Computed values

Crystal  Space group  Case  Functional  Result
hafnium manganese iron germanide HfMn3Fe3Ge6  P2  uniaxial strain ∥ [100]: +2%  DFT-PBEsol  maximum first-shell Ge–neighbour separation r_max 2.712 Å; mean ε_trans -0.435 %
Ge3Si3N8  Pm  (001)-plane biaxial strain: -0.8%  DFT (r2SCAN)  maximum first-shell Ge–neighbour separation r_max 1.849 Å; (001) out-of-plane strain 0.600 %